Simulation summary

Q: What does r2SCAN+U+rVV10 give for triclinic NaCu2RuCl8 in #2?
A: The E_above_hull is 43 meV atom⁻¹ and the crystallographic density D_x is 3.34 g/cm3.

Q: What does r2SCAN give for cubic Ca8N5 in #216?
A: The second-order elastic constant C11 is 77.0 GPa, the second-order elastic constant C12 is 47.7 GPa and the second-order elastic constant C44 is 37.3 GPa.

Q: What does r2SCAN+rVV10 give for PbTe3 in P4/nmm?
A: The closest Pb–Te contact distance is 3.13 Å and the closest Te–Te contact distance is 3.18 Å.

Task: estimate the r2SCAN result for monoclinic Pd8Ge2P in #12.
Answer: Re ε_r at 633 nm wavelength -0.81 and absorptive part ε_2 of the complex permittivity for 633 nm light 20

Task: estimate the r2SCAN result for tetragonal BaPdIn6 in #123.
Answer: R at λ = 450 nm 63 %, R at λ = 550 nm 61 %, R at λ = 633 nm 60 % and R at λ = 650 nm 59 %

Task: estimate the r2SCAN result for hexagonal Hf3Co2In3 in #189.
Answer: per-atom electron population of the occupied Hf(5d) states 3.1, E_F-referenced center of mass of the occupied Hf 5d partial DOS -2.24 eV, per-atom electron population of the occupied Co(3d) states 7.8, E_F-referenced center of mass of the occupied Co 3d partial DOS -2.06 eV, per-atom electron population of the occupied In(5s) states 1.0 and E_F-referenced center of mass of the occupied In 5s partial DOS -6.34 eV

Q: What does r2SCAN give for rhombohedral KPdF6 in #166?
A: The magnetic moment per atom is 0.12 μB/atom.

Q: What does r2SCAN give for monoclinic Ba3Pd4Ag2 in #12?
A: The principal component of the electric field gradient at the silver site is 12.5 ×10²¹ V/m² and the η_Q(Ag) is 0.69.

Task: estimate the r2SCAN result for Ag5Sb4 in I4/mmm.
Answer: absorption cross section per unit volume of a small sphere in water from 400 to 700 nm 14 μm²/μm³ and absorption cross section per unit volume of a small sphere in water from 700 to 1350 nm 3.5 μm²/μm³

Task: estimate the r2SCAN result for hexagonal Y2Fe3Ru in #194.
Answer: average volume per atom 17.1 Å3/atom

Task: estimate the r2SCAN result for tetragonal Y5Ru4Cu in #123.
Answer: (ρλ)_max (worst transport axis) 13.0 ×10⁻¹⁶ Ω m²

Task: estimate the r2SCAN result for AgZn2In2 in P4/mbm.
Answer: average volume per atom 19.8 Å3/atom

Task: estimate the r2SCAN+rVV10 result for C2H9N4O5P in P-1.
Answer: principal component of the electric field gradient at the phosphorus site -3.53 ×10²¹ V/m² and η_Q(P) 0.58

Task: estimate the r2SCAN shifted to the HSE06 gap result for monoclinic BaPdO3 in #12.
Answer: n(589 nm) at 4° from the a axis 2.70, refractive index along the b axis at 589 nm 2.72 and refractive index (589 nm, nearly ⊥ ab plane) 2.99

Task: estimate the r2SCAN result for orthorhombic LuIrH3 in #63.
Answer: density of states at the Fermi energy including spin-orbit interaction 0.08 per eV per atom and cohesion energy calculated with SO coupling 4.21 eV per atom

Q: What does r2SCAN give for GdY2Pd3In3 in Amm2?
A: The Bader volume averaged over Gd sites is 18.2 Å^3, the Bader volume averaged over Y sites is 16.1 Å^3, the Bader volume averaged over Pd sites is 25.1 Å^3 and the Bader volume averaged over In sites is 23.8 Å^3.